Calculated properties

At the r2SCAN + T-matrix and Boltzmann transport level, the point defect P_{i} in zinc blende GeSi (modeled as ordered, charge state q = -1, no phonon scattering by electrons or holes) (remark: this method missed its lab check on dopants that give free carriers; the real, disordered material conducts heat much less well) shows a concentration of defects at which the phonon thermal conductivity at room temperature falls by 10% of 1.2e+18 cm⁻³ and a concentration of defects at which the phonon thermal conductivity at room temperature falls by 50% of 1.9e+19 cm⁻³.
According to PBEsol (partly with r2SCAN force constants) + T-matrix and Boltzmann transport, Sr on Ga's site in beta-Ga2O3 (C2/m) (octahedral Ga site, charge -1, no free-carrier scattering, averaged over directions) (remark: the same calculation in r2SCAN missed its lab check on dopants that give free carriers; the defect's scattering is probably a little low) has a concentration of defects at which the phonon thermal conductivity at room temperature falls by 10% of 2.5e+19 cm⁻³ and a concentration of defects at which the phonon thermal conductivity at room temperature falls by 50% of 5.1e+20 cm⁻³.
According to r2SCAN + T-matrix and Boltzmann transport, interstitial Al in wurtzite ZnO (P63mc) (charge +3, no free-carrier scattering, averaged over directions) (remark: this method missed its lab check on dopants that give free carriers; the defect's scattering is probably a little low; rough, as an atom is too loosely held to be harmonic; its structure depends on the supercell's size) has a concentration of defects at which the phonon thermal conductivity at room temperature falls by 10% of 4e+18 cm⁻³ and a concentration of defects at which the phonon thermal conductivity at room temperature falls by 50% of 6e+19 cm⁻³.